DFT results

## crystalline Al(acac)3, molecular crystal, SG P21/c, 4 f.u./primitive cell
rev-vdW-DF2 results
volumetric mass density: 1.357 g/cm3
cell edge length parallel to the unique axis: 7.391 Å
lowest optical phonon frequency ω_opt(Γ): 6 cm^-1

## wurtzite AlN with Sr on 25% of the cation sites and Ti on 25% of the cation sites, stress-free, one quasi-random Al24Sr12Ti12N48 cell
r2SCAN+rVV10 results
volumetric mass density: 3.952 g/cm3
effective polar phonon frequency normal to the c axis: 502 cm^-1
effective polar phonon frequency parallel to c: 429 cm^-1

## tetragonal (P42/nmc) ZrO2 with Si on 9.38% of the cation sites, stress-free, one quasi-random Zr29Si3O64 cell
r2SCAN+rVV10 results
remark: the tetragonal cell is distorted, and is tetragonal only on average
volumetric mass density: 5.839 g/cm3

## wurtzite GaN with 16.7% La on the cation sublattice, (0001) film, -1% biaxial strain, one Ga40La8N48 SQS
r2SCAN+rVV10 results
volumetric mass density: 6.324 g/cm3
effective polar phonon frequency normal to the c axis: 465 cm^-1
effective polar phonon frequency parallel to c: 435 cm^-1